crystal  space group  system  theory  remark  result  experiment
Nb3B4  Immm  (100)-oriented surface, 7.8 Å slab  DFT-HSE06  -  work function 3.97 eV  Nb3B4 (Immm): work function = 3.88 eV (extrapolated to 0 K from linear high-temperature dependence)
LaCoBN  P4/nmm  -  TASK  -  density of states within about 0.2 eV of the Fermi level 0.199 states/eV per atom  -
Zr8Bi  I4/mmm  -  SevenNet-l3i5 (machine-learned potential)  -  formation energy -0.05 eV per atom  -
FePtPdNi5  Pmmm  neutral point defect V_Ni (next to 2 Fe, 8 Ni and 2 Pt), supercell size: 32 atoms  DFT-r2SCAN  -  mean outward shift of the defect site's first shell of neighbours -0.022 Å; largest shift of a host atom 0.032 Å  -
ordered Ga0.5Al0.5P  P2_1/m  (001)-oriented surface, 6.4 Å slab  DFT-PBEsol  -  ionization potential 5.70 eV  -
Ca2MgWN4  Pmn2_1  (110)-oriented surface, 9.5 Å slab  SCAN  -  electron affinity 1.32 eV  -
Au3Ag7Ga  P3  point defect Ni_Ag (next to 7 Ag, 2 Au and 2 Ga), 1 in every 21 substituted  DFT-r2SCAN  -  lattice constant a 5.722 Å; lattice constant c 6.955 Å; mean distance from the doped site to its 11 nearest neighbours 2.764 Å; change in volume per atom -1.306 %  -
fluorite CaF2  -  -  DFT-HSE06  -  computed widest gap near the Fermi level 9.444 eV; computed gap between filled and empty levels 9.444 eV  band gap = 11.6 eV (band edge from absorption shoulder above the 11.2 eV exciton peak, VUV optical spectroscopy)
MgHgPbSiP4  I-4  -  DFT-PBEsol  -  formation energy -0.10 eV per atom  -
Ag3Cu4  I4mm  point defect Zn_Cu (site 2 of 4), 12.5% Zn doping  DFT (LDA)  -  density of states within about 0.4 eV of the Fermi level 0.291 states/eV per atom  -
Cu3TaSSe3  R3m  -  DFT-r2SCAN  -  mean electron effective mass 1.09 electron masses  -
VSn  P6/mmm  -  DFT (LDA)  doubtful: the average over energy may be far from the value at the Fermi level itself, and can even change the other way  density of states within about 0.2 eV of the Fermi level 0.870 states/eV per atom  -
Sr6ZrO8  Fm-3m  -  DFT-HSE06  -  volume 17.4 Å³ per atom  -
2H-BaNiO3  P6_3/mmc  point defect Br_O, 8.33% Br doping  PBEsol+U  -  net spin moment of the cell 1 μB; largest spin moment on one atom 0.836 μB  -
MoRu2Ni2  I4mm  (110) surface, 3.7 Å film  v2-sregTM  -  work function 4.78 eV  -
Ba2Sr4TiO8  I4/mmm  -  DFT-HSE06  -  volume 18.0 Å³ per atom  -
TaCoCuAl  P4mm  Ir substituting for Co, 1 in 8  DFT-HSE06  doubtful: the cell isn't fully relaxed  density of states within about 0.4 eV of the Fermi level 0.410 states/eV per atom  -
Mg2TaPd9  P4/mmm  point defect In_Mg, 1 in every 8 substituted  SevenNet-0 (machine-learned potential)  -  substitution energy 0.26 eV  -
CoC4N2H8O4  C2/m  atomically thin sheet, number of layers: 1  r²SCAN+D3(BJ)  -  largest spin moment on one atom 2.646 μB  -
ordered Cd0.6Hg0.4Se0.4Te0.6  Cm  (010)-oriented surface, 4.5 Å slab  DFT-HSE06  -  computed band gap 2.32 eV  -
Y2Ge3  Immm  -  PET-OMat-S (machine-learned potential)  -  bulk modulus 72 GPa  -
CsGdMnSe3  Cmcm  neutral Se vacancy (next to 1 Mn), 36-atom cell, from the pure elements  DFT-r2SCAN  not the ground state; doubtful: it includes the strain energy of another functional's geometry  formation energy 4.35 eV  -
NaCa2TlI6  Amm2  point defect Te_I (site 1 of 4), 1 in every 18 substituted  DFT-r2SCAN  -  lattice constant a 11.62 Å; lattice constant b 4.498 Å; lattice constant c 14.93 Å; mean distance from the doped site to its 4 nearest neighbours 3.270 Å; change in volume per atom -0.211 %  -
Ba4Sn2Bi5  P-1  neutral point defect V_Sn, supercell size: 33 atoms  DFT-HSE06  -  density of states within about 0.4 eV of the Fermi level 0.385 states/eV per atom  -